Computed values

compound; symmetry; case; method; remark; result
cubic MgZrPdGa; F-43m, #216; -; rev-vdW-DF2; -; volume 17.6 Å³/atom
monoclinic CaGa2S2Te2; C2, #5; -; r2SCAN; -; volume 29.1 Å³/atom
rhombohedral GaAl3AsSb3; R3m, #160; -1.5% uniaxial strain parallel to [1-100]; r2SCAN; -; "lattice constant a 4.232 Å; lattice constant c 41.99 Å; density 4.476 g/cm³; mean distance to the nearest neighbour 2.575 Å; shortest distance from Ga to its first shell of neighbours 2.617 Å; longest distance from Ga to its first shell of neighbours 2.645 Å"
Ta2IrAl3; P63/mmc; -; mBEEF; -; density of states within about 0.4 eV of the Fermi level 0.483 states/eV per atom
rhombohedral Ga6AlP5As2; R3m, #160; -; r2SCAN; -; hole mass (harmonic mean over directions) 0.252 m_e
cubic CaMgAgY; F-43m, #216; +1.2% uniaxial strain parallel to [110]; MS2; -; "density of states within about 0.2 eV of the Fermi level 0.782 states/eV per atom; mean Fermi velocity 4.241 10⁵ m/s"
VTaCSe2; P3m1; -; vdW-DF-C09; -; density of states within about 0.2 eV of the Fermi level 0.224 states/eV per atom
Zn2Pd3PtSi4; C2; -; PBEsol; -; volume 15.8 Å³/atom
rhombohedral Cd4PbSTe4; R3m, #160; -; PBEsol; -; formation energy -0.33 eV/atom
D022 vanadium trialuminide; -; +0.8% uniaxial strain parallel to [100]; MACE-MPA-0 (machine-learned potential); -; lowest optical phonon at the zone centre (negative if imaginary) 195.1 cm⁻¹
Hf3TiBi2P2; P3m1; -; SevenNet-l3i5 (machine-learned potential); without LO-TO splitting; highest zone-center phonon frequency 392 cm-1
rhombohedral V3Mo2; R-3m, #166; -; SevenNet-0 (machine-learned potential); without LO-TO splitting; highest zone-center phonon frequency 201 cm-1